{"compound": "ScTe", "space_group": "P6_3/mmc, No. 194", "system": "+3% axial strain in the [11-20] direction", "method": "r2SCAN", "mean density of states in a window of roughly ±0.2 eV centred on E_F [states/eV per atom]": 0.569, "strain energy [meV atom⁻¹]": 4.214, "σ (uniaxial, tension positive) [GPa]": 1.858}
{"compound": "NiIrCu", "space_group": "I4mm, No. 107", "system": "under 3 GPa pressure", "method": "vdW-DF-C09", "mean density of states in a window of roughly ±0.2 eV centred on E_F [states/eV per atom]": 1.311, "mean Fermi velocity ⟨v_F⟩ [10⁵ m/s]": 2.665}
{"compound": "CdCrSe2", "space_group": "R3m, No. 160", "method": "revPBE", "mean density of states in a window of roughly ±0.2 eV centred on E_F [states/eV per atom]": 0.524, "mean Fermi velocity ⟨v_F⟩ [10⁵ m/s]": 2.958, "DOS spin polarization near E_F [%]": 100, "largest atomic spin magnetic moment [μ_B]": 3.381}
{"compound": "rock-salt ScS", "system": "(001) biaxial strain, ε_∥ = +2%, ε_⊥ = 0", "method": "LDA", "mean density of states in a window of roughly ±0.2 eV centred on E_F [states/eV per atom]": 0.578, "mean Fermi velocity ⟨v_F⟩ [10⁵ m/s]": 6.715}